r2SCAN predicts that a C_O center in B1 MgO (q = +4, C displaced from the lattice site on relaxation, similar to a vacancy–interstitial complex) has a minimum principal value of the onsite force-constant tensor Φ_ii of the carbon atom of 24.3 eV/Å², an intermediate principal value of the onsite force-constant tensor Φ_ii of the carbon atom of 24.3 eV/Å² and a maximum principal value of the onsite force-constant tensor Φ_ii of the carbon atom of 32.0 eV/Å².
harmonic transition-state theory on r²SCAN+rVV10//rev-vdW-DF2 predicts that the reaction MoO(NH)Cl2* → Mo(NH)Cl2* + O* on Mo/N-terminated β-Mo2N(001) (remark: the same calculation in rev-vdW-DF2 missed its lab check on barriers; the program warned about an electronic state) has a log10 of the forward rate coefficient in s⁻¹ at 200 °C of -5.6, a log10 of the forward rate coefficient in s⁻¹ at 300 °C of -2.2, a log10 of the forward rate coefficient in s⁻¹ at 400 °C of 0.2 and a log10 k_b (s⁻¹ per site, unit coverages) at 300 °C of 5.6.
HSE06 gives O interstitial in an O-enriched TaN(001)/a-Al₂O₃/TaN(001) stack (+4.8 O/nm²) (interface 1, 1.7 Å from the electrode's surface plane, 8.0×10¹³ /cm²) (remark: one site in one model; not checked against measurements) a defect formation energy for electrons exchanged with the electrode Fermi level, with respect to O₂ molecules of -2.37 eV.
scalar-relativistic r²SCAN predicts that a single gas-phase pair of neutral P and Tl atoms (lowest electronic state identified) has a highest occupied molecular orbital energy at a separation of 2 Å of -5.38 eV, a highest occupied molecular orbital energy at a separation of 2.2 Å of -5.04 eV and a highest occupied molecular orbital energy at a separation of 2.4 Å of -4.72 eV.
harmonic transition-state theory on rev-vdW-DF2 gives decomposition of surface-bound Ir(cyclo-CCHCHCHCH)(C₂H₄)₂ to adsorbed Ir(C₂H₄)₂ and adsorbed cyclo-CCHCHCHCH on iridium (111) (remark: this method missed its lab check on barriers; the saddle has no imaginary mode on a rigid slab; the saddle is mainly another motion than the bond's breaking) a log10 of the forward rate coefficient in s⁻¹ at 200 °C of 5.3, a log10 of the forward rate coefficient in s⁻¹ at 300 °C of 6.8, a log10 of the forward rate coefficient in s⁻¹ at 400 °C of 7.8 and a log10 k_b (s⁻¹ per site, unit coverages) at 300 °C of 10.3.
r2SCAN predicts that Ni on Ti's site in TiSi in Pnma (remark: not checked against measurements) has a formation energy above that of the most favorable Ni site, at the Ti-rich extreme where the formation energy of a native defect falls to zero of 4.36 eV, a formation energy above that of the most favorable Ni site, at the Si-rich extreme where the formation energy of a native defect falls to zero of 0.00 eV and a defect formation energy relative to the lowest-energy Ni site, with chemical potentials halfway between their extremes of 0.85 eV.
r²SCAN+rVV10 gives polar orthorhombic ZrO₂ (space group 29) with cation-site Gd at 6.25% and compensating O vacancies on 1.56% of the O sublattice (stress-free, one Zr₃₀Gd₂O₆₃ SQS, homogeneous ferroelectric reversal along the tetragonal-mediated path) (remark: not checked against measurements) a ferroelectric switching barrier of 27.8 meV per formula unit, a relative energy of the reversed state (initial state = 0, dopants not redistributed) of 15.7 meV per formula unit and a P_sp (half the switching charge along c) of 47.7 μC/cm².
r2SCAN gives Ga-site Sn at the (111) ISF in GaSb in F4̄3m (charge state +1) (remark: not checked against measurements) a dopant segregation energy at the site closest to the fault plane, taken from the side of the polar fault with the lower dopant energy, negative values meaning segregation is favored of -0.030 eV.
HSE06 predicts that V_O near the SiO₂/4H-SiC interface, polar (0001) and (000-1) faces (C-face (0001̄) 4H-SiC/a-SiO₂ interface 2, site 5.3 Å into the SiO₂, bonded to 2 Si) (remark: one site in one model; one charge is only metastable; this method missed its lab check; includes rebonding) has a 1D configuration coordinate offset ΔQ, charge states +1/0 of 16.6 amu^½ Å.
r²SCAN+rVV10 predicts that a surface Si atom (bonded to 3 Si, and to Zr of the adsorbate; level with the adsorbate-free surface's top heavy atom) beside the adsorbed product of the step Si-H* + ZrCl4 → Si-ZrCl3* + HCl on Si(100)-(2×1), with one H on each dimer atom (coverage 0.85 per nm²) (remark: the product may have lower forms) has a shortest Si–Si bond length of 2.36 Å, a longest Si–Si bond of 2.43 Å and a substrate–adsorbate bond distance d(Si–Zr) of 2.68 Å.
r2SCAN gives a Zn atom (with a share of the trapped electrons; neighbours O at 1.94, 2.07 and 2.08 Å; nearest metal In at 2.78 Å; 2.22 Å from the defect) at an O vacancy holding one H (charge -1; as H on metal; the missing O was bonded to 2 In and 2 Zn; nearest metals In at 2.1 Å, Zn at 2.2 Å, Zn at 2.3 Å, In at 2.4 Å and In at 2.8 Å) in amorphous oxide with a metal composition of In:Ga:Zn = 4:2:3 (remark: a learned potential made the glass; it may ionize in a larger cell; metals trap two of the electrons, and in HSE06 such forms are almost never as stable as charge +1) a change in s-orbital occupation in the atomic sphere relative to the same atom in the defect-free structure of 0.06.
PBEsol + Boltzmann transport with a constant mean free path gives Al₄CoLa in Pmma (r²SCAN geometry, b < c < a setting) (remark: the same calculation in r2SCAN missed its lab check; a component's sign depends on the scattering that is assumed) an ordinary low-field Hall coefficient R_H for B ∥ a at 295 K (negative for electrons) of -11.0 ×10⁻¹⁰ m³/C, a normal Hall coefficient at 295 K (low field along b, negative for n-type conduction) of 0.064 ×10⁻¹⁰ m³/C, a low-field ordinary Hall coeff. (295 K, B ∥ c, n-type negative) of -2.51 ×10⁻¹⁰ m³/C and a direction-averaged ordinary low-field Hall coefficient R_H at 295 K (negative for electrons) of -4.47 ×10⁻¹⁰ m³/C.
scalar-relativistic MP2 gives a single gas-phase pair of neutral Cu and Hf atoms (zero of energy at infinitely separated atoms, lowest electronic state obtained) (remark: not checked against measurements; lacks spin-orbit coupling, which matters here; less sure, as one determinant describes the pair poorly) an interatomic potential energy U(r) at r = 1 Å of 139.7 eV, an interatomic potential energy U(r) at r = 1.1 Å of 84.75 eV, an interatomic potential energy U(r) at r = 1.2 Å of 51.26 eV and an interatomic potential energy U(r) at r = 2 Å of -0.080 eV.
r2SCAN predicts that an O atom (bonded to 3 In; 3.48 Å from the defect) at interstitial H (charge -1; as a hydroxyl; nearest metals Zn at 2.3 Å, In at 2.5 Å, Ga at 2.6 Å, In at 2.8 Å and In at 3.4 Å) in amorphous oxide with a metal composition of In:Ga:Zn = 3:2:1 (remark: not checked against measurements; a learned potential made the glass; it may ionize in a larger cell; metals trap two of the electrons, and in HSE06 such forms are almost never as stable as charge +1; without the cell's charged background, about 0.2 eV higher per unit of positive charge; with the core hole its sign may differ) has an initial-state O 1s core-level binding energy shift relative to the O average in the defect-free film of -0.48 eV and an initial-state O 1s core-level binding energy shift relative to the same atom in the defect-free structure of 0.12 eV.
one-shot HSE06 on r²SCAN+rVV10 orbitals and geometries predicts that a vacuum-separated ZrO₂ (1̄01) slab containing 8 cation layers and constructed from the monoclinic structure (space group P21/c) (ε_xx = ε_yy = +1.5%, clean slab) (remark: not checked against measurements; the k-mesh can miss a band edge) has a χ (bulk CBM, two-surface average) of 1.95 eV.
r²SCAN+rVV10 gives Pbcn-phase HfO₂ with B substituting 12.5% of the cations, compensated by O vacancies at 3.12% of O sites (zero pressure, one Hf₂₈B₄O₆₂ SQS) an ECN of B of 3.0, an average length of bonds to B of 1.401 Å, an ECN of Hf of 5.5, an average length of bonds to Hf of 2.065 Å, an ECN of O of 2.4 and an average length of bonds to O of 1.929 Å.
ωB97X-D3(BJ) gives the transition state of the gas-phase reaction HfCpCl3 + B(OH)(OSiH3)2 → Hf(OB(OSiH3)2)CpCl2 + HCl (singlet path; second reactant: a molecular model of boron's hydroxyl; surface modeled: silica) a r(Hf–Cl) for the bond being broken of 2.83 Å, a MBO of the breaking Hf–Cl bond of 0.41, a r(H–O) for the bond being broken of 1.41 Å, a MBO of the breaking H–O bond of 0.18, a forming Hf–O bond length of 2.07 Å and a Mayer's bond order for the nascent hafnium-oxygen bond of 0.66.
ωB97M(2) with measured sublimation enthalpies gives the reaction 2 MoOCl3(g) + Si2H6(g) → Mo(s) + MoO2Cl2(g) + 2 SiCl2(g) + 3 H2(g) (remark: the same calculation in ωB97M-V missed its lab check) a ΔH(298 K) of reaction of -0.66 eV.
HSE06 gives a Cr_Al center in Al₇N₈Sc in Cm (ordered alloy, Wyckoff position 2a, coordinated by 4 N at an average distance of 1.91 Å, chemical potentials referenced to the elemental phases) (remark: a hybrid suits this metal reservoir poorly; not checked against measurements) an energy of defect formation with the Fermi level at the gap centre of 2.77 eV, a ground-state defect charge for E_F − E_V = E_g/2 of 0.00 e, an E_form at the VBM (q = +2) of -0.17 eV, an E_form at the VBM (q = +1) of 0.36 eV, an E_form at the VBM (q = 0) of 2.77 eV and an E_form at the VBM (q = -1) of 6.17 eV.
PBE0-D3(BJ)/SMD//B3LYP-D4 predicts that the aqueous cleavage of the Si-N bond of Si(CH3)3-NHSiH3 (a cluster model of SiCN) by HF (3 further explicit waters, etchant at 1 mol/L, associative path) (remark: this method missed its lab check; ωB97M-V's Si-N barriers are far below those from measured etch rates) has a ΔG‡ at 25 °C (maximum rise in G from the reactants or any prior minimum) of 48.3 kJ/mol and a base-10 logarithm of the per-bond Eyring rate in s⁻¹ at 25 °C and an etchant concentration of 1 mol L⁻¹ of 4.3.
r2SCAN predicts that an O atom (bonded to 1 In, 1 Ga and 2 Zn; 2.99 Å from the defect) at interstitial H (charge -1; as H on metal; nearest metals Ga at 1.6 Å, Zn at 2.1 Å, In at 2.7 Å, Zn at 3.2 Å and Ga at 3.3 Å) in amorphous In-Ga-Zn oxide (In:Ga:Zn = 1:3:6) (remark: such values missed their lab check; a learned potential made the glass; usually not the lowest form at this charge; includes a lasting rearrangement of the glass) has a C_Q (e²qQ/h) of ¹⁷O of -3.48 MHz and an asymmetry parameter of the nuclear quadrupole interaction of 0.78.
ωB97M-V//ωB97X-D3(BJ) predicts that gaseous HOCl (name: hypochlorous acid) has a Cl 3p contribution to the orbital occupied by the extra electron in the fragmented anion of 98 % and an RMS orbital radius r_rms of the additional electron in the fragmented negative ion of 1.2 Å.
PBEsol gives wurtzite AlN with La on 33.3% of the cation sites ((0001) film at +2% biaxial strain, one quasi-random Al32La16N48 cell) (remark: not checked against measurements) a c-axis longitudinal speed of sound under open-circuit conditions of 6.86 km/s.
rev-vdW-DF2 gives an interstitial H atom beneath the IrSi(011) surface with Si termination (axes b < a < c, 1.3 H atoms/nm², most stable site 2.15 to 4.3 Å deep) a H z-coordinate relative to the top atoms of the clean slab (positive towards vacuum) of -4.56 Å, a shortest H–Ir distance of 1.81 Å and a Bader charge of the hydrogen atom of -0.05 e.
r²SCAN+rVV10 predicts that a nonpolar o-phase (Pbcn) Hf₀.₅Zr₀.₅O₂ (100) film with 8 layers of metal ions and vacuum on both sides (indices in the a, b, c = 4.9, 5.7, 5.2 Å setting, Hf/Zr alternating plane by plane, adsorbate-free) (remark: the same calculation in HSE06 missed its lab check; the k-mesh can miss a band edge) has an IE from the bulk valence band edge (two-face mean) of 7.92 eV.
LAK on r²SCAN geometries gives a Ga atom (bonded to 4 O at 1.84 to 1.94 Å) in amorphous gallium zinc oxide with an atomic Ga:Zn ratio of 5:1 (defect-free, melt-quenched sample 2) (remark: such values missed their lab check; a learned potential made the glass) a ⁷¹Ga quadrupole coupling constant (C_Q) of 18.5 MHz.
r²SCAN+rVV10 gives brookite TiO2 with 2 Al for Ti and 2 F for O in 8 formula units (space group P1̄, lowest-energy configuration sampled, fully relaxed at zero pressure) (remark: not checked against measurements; the brookite cell's phonons weren't tested) a min(a, b, c) of 5.057 Å, a middle value of the three lattice constants of 5.417 Å, a longest cell parameter of 9.098 Å, a cell volume per formula unit of 31.13 Å^3 and a greatest distance of any atom from its ideal site of 0.18 Å.
LDA on r²SCAN+rVV10 geometries predicts that a shorted MIM structure of (001)-oriented P4mm PbZr₀.₅Ti₀.₅O₃ with (101)-oriented, oxygen-terminated RuO₂ plates (11 cation planes thick, ending in PbO, ordered alloy, rutile RuO2 strained to fit the film, single domain) (remark: the same calculation in HSE06 missed its lab check; the electrode is strained by up to 5.5%; an interface reacted) has an E_C − E_F at the interface that the polarisation points away from of 1.52 eV, an electron injection barrier at the electrode to which the polarization points of 0.79 eV, a hole injection barrier at the electrode from which the polarization points away of 0.83 eV and a φ_Bp at the interface where P points from the film into the electrode of 1.56 eV.
r²SCAN+rVV10 predicts that one N2 molecule in amorphous Ta2O5 (at one cell's lowest site, centred 2.55 Å from the nearest atom of the undisturbed glass, closest contact N to Ta 2.50 Å, at rest) (remark: a learned potential made the glass) has a net charge of the molecule from Bader analysis of -0.03 e, a separation of the bonded atoms in the molecule of 1.111 Å, a maximum atomic displacement of the glass of 0.17 Å and an E_strain (glass) of 0.20 eV.
r²SCAN+rVV10 predicts that one CO2 molecule in amorphous SiO2 (at one cell's lowest site, centred 3.09 Å from the nearest atom of the undisturbed glass, closest contact C to O 3.06 Å, at rest) (remark: a learned potential made the glass) has an ω_harm of the guest (highest mode, fixed host) of 2400 cm-1, a 2nd highest guest harmonic frequency in the frozen-host approximation of 1350 cm-1, a rigid-host harmonic frequency ω of guest mode 3 (in descending order of frequency) of 640 cm-1, a 4th highest guest harmonic frequency in the frozen-host approximation of 640 cm-1, a 5th highest guest harmonic frequency in the frozen-host approximation of 90 cm-1 and a 6th highest guest harmonic frequency in the frozen-host approximation of 70 cm-1.
LDA on r²SCAN+rVV10 geometries gives a vacuum-separated HfO₂ (001) slab containing 6 cation layers and constructed from the monoclinic structure (space group P21/c) (2×1 cell, bare, doped with 2 La for Hf and 1 O vacancy per 53 Å² cell, dopants in the middle layers) (remark: not checked against measurements; the doped film is only metastable) a solution energy (hexagonal La₂O₃ consumed, monoclinic HfO₂ formed) of 0.967 eV per La and an absolute change on doping in the vacuum-level difference between the two faces of 0.55 eV.
PBEsol on r²SCAN geometries gives Ga_Al at the (110) APB in AlRh in Pm3̄m (1/2[11̄1] shift, after a sideways translation away from the ideal geometry) (remark: not checked against measurements) a segregation energy at the site closest to the fault plane (negative = bound) of -0.213 eV.